Relaxed structures from a DFT study of SiH2(NEt2)2 adsorbed on Si0.5Ge0.5(100), with OH on each dimer's Si and H on its Ge, on alternate sides of the row

They can include metastable forms and reference structures, such as a clean host or a free molecule. Learned potentials proposed many of the starting structures, and made any amorphous part.

A slab (Ge56H48O8Si56), relaxed in r2SCAN+rVV10 with the first 64 atoms held:
168
Lattice="15.6507 0 0 0 15.6507 0 0 0 28" pbc="T T F"
H 3.106 1.932 5.044
H 12.511 1.949 5.015
H 0.802 1.977 5.049
H 4.72 1.985 5.044
H 7.021 1.953 5.046
H 8.6 1.961 5.017
H 10.97 1.971 5.021
H 14.876 1.952 5.017
H 0.786 5.855 5
H 3.148 5.877 5.029
H 4.722 5.863 5.037
H 7.016 5.871 5.036
H 8.607 5.855 5.006
H 10.966 5.875 5.018
H 12.543 5.861 5.042
H 14.841 5.87 5.036
H 0.775 9.786 5.017
H 3.144 9.796 5.021
H 4.685 9.774 5.015
H 7.051 9.777 5.017
H 8.627 9.803 5.049
H 10.931 9.757 5.044
H 12.545 9.81 5.044
H 14.847 9.778 5.046
H 0.782 13.68 5.006
H 3.14 13.701 5.018
H 4.718 13.687 5.042
H 7.015 13.696 5.036
H 8.612 13.68 5
H 10.973 13.703 5.029
H 12.547 13.688 5.037
H 14.841 13.697 5.036
Si 1.956 1.956 5.959
Si 5.869 1.956 5.959
Ge 9.782 1.956 5.959
Ge 13.694 1.956 5.959
Ge 1.956 5.869 5.959
Si 5.869 5.869 5.959
Ge 9.782 5.869 5.959
Si 13.694 5.869 5.959
Ge 1.956 9.782 5.959
Ge 5.869 9.782 5.959
Si 9.782 9.782 5.959
Si 13.694 9.782 5.959
Ge 1.956 13.694 5.959
Si 5.869 13.694 5.959
Ge 9.782 13.694 5.959
Si 13.694 13.694 5.959
Ge 1.956 0 7.343
Si 5.869 0 7.343
Si 9.782 0 7.343
Si 13.694 0 7.343
Si 1.956 3.913 7.343
Ge 5.869 3.913 7.343
Ge 9.782 3.913 7.343
Ge 13.694 3.913 7.343
Si 1.956 7.825 7.343
Si 5.869 7.825 7.343
Ge 9.782 7.825 7.343
Si 13.694 7.825 7.343
Ge 1.956 11.738 7.343
Ge 5.869 11.738 7.343
Si 9.782 11.738 7.343
Ge 13.694 11.738 7.343
Ge 7.825 0.006 8.722
Ge 0.025 3.922 8.742
Si 11.741 3.932 8.717
Si 3.891 3.959 8.702
Ge -0.001 7.832 8.721
Si 3.914 7.765 8.675
Si 11.766 7.79 8.69
Ge 7.851 11.748 8.743
Si 3.915 11.758 8.714
Si 11.717 11.784 8.705
Si 3.94 15.616 8.688
Si 11.74 15.59 8.677
Ge 7.822 3.957 8.787
Ge 7.795 7.797 8.762
Ge 15.646 11.783 8.788
Ge 15.619 15.621 8.762
Ge 11.76 1.927 9.994
Ge 3.939 1.951 9.988
Ge 3.934 9.754 9.991
Ge 11.762 9.775 9.992
Si 7.806 1.965 10.066
Si 15.626 1.957 10.061
Si 3.94 5.87 10.131
Si 7.805 9.784 10.061
Si 15.629 9.79 10.065
Si 11.765 13.695 10.136
Si 7.793 5.885 10.226
Ge 11.755 5.868 10.168
Ge 15.637 5.882 10.217
Ge 3.931 13.693 10.165
Ge 7.816 13.708 10.219
Si 15.616 13.711 10.229
Ge 1.949 1.927 11.366
Si 5.876 1.942 11.366
Ge 9.774 1.947 11.379
Si 13.7 1.965 11.37
Ge 1.948 9.773 11.377
Si 5.875 9.796 11.364
Ge 9.774 9.751 11.376
Si 13.702 9.767 11.367
Ge 2.011 5.874 11.606
Si 5.845 5.896 11.572
Ge 9.757 5.898 11.635
Si 13.686 5.868 11.636
Ge 1.934 13.723 11.631
Si 5.86 13.695 11.634
Ge 9.837 13.699 11.614
Si 13.67 13.722 11.58
Si 5.873 0.102 12.84
Si 13.702 0.113 12.832
Si 13.685 3.81 12.844
Si 5.888 7.94 12.814
Si 13.698 7.926 12.839
Si 5.863 11.639 12.843
Si 1.943 0.111 12.911
Ge 1.972 3.804 12.919
Ge 5.85 3.827 12.86
Ge 9.81 3.816 12.94
Si 9.774 7.933 12.921
Ge 1.982 11.642 12.939
Ge 9.802 11.628 12.93
Ge 13.673 11.651 12.863
Ge 9.788 0.096 12.962
Ge 1.958 7.917 12.957
Ge 3.928 0.737 14.109
Si 7.777 0.673 14.124
Si 15.622 0.671 14.081
Ge 15.603 3.139 14.121
Si 3.931 3.197 14.135
Si 11.808 3.229 14.127
Si 7.807 8.495 14.082
Si 15.6 8.497 14.124
Ge 3.988 8.597 14.136
Ge 11.757 8.553 14.12
Ge 7.775 10.962 14.124
Si 11.762 11.011 14.145
Si 3.983 11.054 14.118
Ge 11.809 0.771 14.159
Ge 7.805 3.135 14.16
Ge 15.629 10.96 14.162
O 7.796 0.02 15.649
O 15.494 0.018 15.602
H 3.968 0.182 15.55
H 11.866 0.225 15.594
H 7.761 3.665 15.606
H 15.578 3.665 15.569
O 11.944 3.899 15.638
O 7.829 7.842 15.608
O 15.621 7.843 15.649
H 11.807 7.993 15.554
H 4.062 8.059 15.58
H 7.739 11.487 15.571
H 15.591 11.489 15.607
O 4.112 11.703 15.642
O 4.034 3.817 15.671
O 11.891 11.633 15.674
H 3.202 3.986 16.122
H 6.988 7.815 16.074
H 14.773 7.775 16.098
H 6.953 15.629 16.109
H 0.623 0.067 16.161
H 11.186 3.811 16.221
H 3.361 11.57 16.226
H 11.094 11.644 16.211
